Computed values

cubic Sr4Ag (space group #221), neutral H interstitial (H_i), 35-atom cell
functional: PBEsol
DOS near EF (about ±0.4 eV): 0.946 states/eV per atom

ZrReS4, Bi substituting for Re in a sheet, 1 in 6
functional: r2SCAN+SOC
DOS near EF (about ±0.4 eV): 0.334 states/eV per atom

HfTi2Cu3Ga3 (space group Amm2)
functional: PBEsol
DOS near EF (about ±0.4 eV): 0.547 states/eV per atom
enthalpy of mixing ΔH_mix from the P-62m end members HfCuGa and TiCuGa: 4.710 meV/atom

tetragonal MnNi5P (space group #123), neutral antisite P on the Mn sublattice (P_Mn), 28-atom cell
functional: PBEsol
DOS near EF (about ±0.4 eV): 0.576 states/eV per atom
spin polarization near the Fermi level: 26.91 %
total magnetization of the cell: 13.45 μ_B
largest on-site spin moment: 3.426 μ_B

tetragonal La2ScPt3Si4 (space group #115), neutral antisite Sc on the Pt sublattice (Sc_Pt) (5-fold site), 30-atom cell
functional: r2SCAN
DOS near EF (about ±0.4 eV): 0.397 states/eV per atom

trigonal Hf3S3Se2Te (space group #156), neutral antisite Se on the Te sublattice (Se_Te), 36-atom cell
functional: LDA
DOS near EF (about ±0.4 eV): 0.166 states/eV per atom

hexagonal Mo2Ga2C (space group #194), Al-for-Mo substitution (Al_Mo), 1 in 16
functional: WC
DOS near EF (about ±0.4 eV): 0.416 states/eV per atom

tetragonal La2PtAu3Al4 (space group #115)
functional: PBEsol
DOS near EF (about ±0.4 eV): 0.575 states/eV per atom

HfCrAs (space group P31m), Fe substituting for Cr, 1 in 9
functional: SOGGA
DOS near EF (about ±0.4 eV): 0.675 states/eV per atom
spin polarization near the Fermi level: 1.68 %
total magnetization of the cell: 0.718 μ_B
largest on-site spin moment: 1.213 μ_B

hexagonal Ca5Ir3O12 (space group #189), Cd-for-Ca substitution (Cd_Ca) (6-fold site), 1 in 10
functional: mBEEF
DOS near EF (about ±0.4 eV): 0.545 states/eV per atom

cubic Ni3Ga7 (space group #229), neutral missing Ga atom (v_Ga) (7-fold site), 40-atom cell
functional: r2SCAN
DOS near EF (about ±0.4 eV): 0.296 states/eV per atom

MnFeCo2 (space group I-4m2), neutral Mn vacancy, 32-atom cell
functional: PBEsol
remark: doubtful: the cells may be in different spin or electronic states, so their differences needn't come from the stated change
DOS near EF (about ±0.4 eV): 1.465 states/eV per atom
spin polarization near the Fermi level: -1.25 %
total magnetization of the cell: 25.75 μ_B

rhombohedral Sc4PdNi2Cu (space group #166), Zn-for-Pd substitution (Zn_Pd), 1 in 4
functional: PBEsol
DOS near EF (about ±0.4 eV): 0.716 states/eV per atom

ZrRuSi (space group Cc)
functional: optB88-vdW
DOS near EF (about ±0.4 eV): 0.423 states/eV per atom

orthorhombic Cd3SnS2TeSe (space group #25)
functional: OFR2
DOS near EF (about ±0.4 eV): 0.140 states/eV per atom

trigonal ZrSn3S5Te3 (space group #156), I-for-S substitution (I_S) (site 1 of 5), 1 in 15
functional: r2SCAN+D3(BJ)
DOS near EF (about ±0.4 eV): 0.232 states/eV per atom

Cu2SiSe3 (space group Imm2)
functional: LDA
DOS near EF (about ±0.4 eV): 0.148 states/eV per atom

orthorhombic Sr2MnPt3Si4 (space group #21), Co-for-Pt substitution (Co_Pt) (4-fold site), 1 in 9
functional: r2SCAN
remark: doubtful
DOS near EF (about ±0.4 eV): 0.442 states/eV per atom
spin polarization near the Fermi level: 4.70 %
total magnetization of the cell: 8.813 μ_B
largest on-site spin moment: 3.611 μ_B

cubic ScNi4Cu (space group #216)
functional: PBEsol
DOS near EF (about ±0.4 eV): 0.969 states/eV per atom

NbW3S6Se2 (space group P-6m2), neutral W vacancy (site 2 of 2), 36-atom cell
functional: vdW-DF3-opt1
DOS near EF (about ±0.4 eV): 0.289 states/eV per atom

monoclinic La4Bi2AsN2 (space group #12)
functional: r2SCAN+SOC
DOS near EF (about ±0.4 eV): 0.250 states/eV per atom

cubic V3W (space group #225), neutral H interstitial (H_i), 32-atom cell
functional: PBEsol
DOS near EF (about ±0.4 eV): 1.237 states/eV per atom

SrAu2Ge2 (space group Cmme), Al substituting for Ge (4-fold site), 1 in 12
functional: PBEsol
DOS near EF (about ±0.4 eV): 0.392 states/eV per atom

triclinic WCr5 (space group #2)
functional: SCAN+rVV10
DOS near EF (about ±0.4 eV): 0.667 states/eV per atom

tetragonal Nb2MoSi2 (space group #127), Ta-for-Mo substitution (Ta_Mo), 1 in 6
functional: vdW-DF
DOS near EF (about ±0.4 eV): 0.625 states/eV per atom

cubic MgRh2In (space group #225), Pt-for-Rh substitution (Pt_Rh), 1 in 16
functional: MGGAC
DOS near EF (about ±0.4 eV): 0.296 states/eV per atom

tetragonal Ti4MoCu3 (space group #123), Nb-for-Mo substitution (Nb_Mo), 1 in 4
functional: vdW-DF
DOS near EF (about ±0.4 eV): 1.076 states/eV per atom
spin polarization near the Fermi level: 3.39 %
total magnetization of the cell: 7.907 μ_B
largest on-site spin moment: 0.748 μ_B

tetragonal TiNb3C2N2 (space group #139), Sb-for-Nb substitution (Sb_Nb) (next to 2 C and 4 N), 1 in 12
functional: HSE06
DOS near EF (about ±0.4 eV): 0.300 states/eV per atom

orthorhombic W2TiMoSe8 (space group #25), Te-for-Se substitution (Te_Se) (next to 1 Ti and 2 W), 1 in 16
functional: optPBE-vdW
remark: doubtful: the average over energy may be far from the value at the Fermi level itself, and can even change the other way
DOS near EF (about ±0.4 eV): 0.340 states/eV per atom

HfTiZr2Se2Te6 (space group P1)
functional: optPBE-vdW
DOS near EF (about ±0.4 eV): 0.342 states/eV per atom

cubic Ti3Ni (space group #223)
functional: r2SCAN+SOC
DOS near EF (about ±0.4 eV): 1.226 states/eV per atom

Rh2MoO6 (space group P42/mnm), neutral O interstitial, 36-atom cell
functional: HSEsol
DOS near EF (about ±0.4 eV): 0.035 states/eV per atom